Computed values

compound  space group  system  method  remark  ionization potential [eV]  observed
In4GaSb5  R3m  (11-20) surface, 7.0 Å film  DFT (r2SCAN)  -  4.81  -
(110)-oriented zinc-blende indium(III) antimonide surface  F-43m  6.9 Å thick film  hybrid DFT (HSE06)  -  4.97  ionisation energy = 4.77 eV (single crystal, (110) face, photoelectric threshold)
ZrSSe  P3m1  isolated sheet, 4-layer slab  PBE+D3(BJ)  doubtful  5.69  -
AlB2P3  P3m1  (11-20) surface, 8.5 Å film  RPBE  -  4.97  -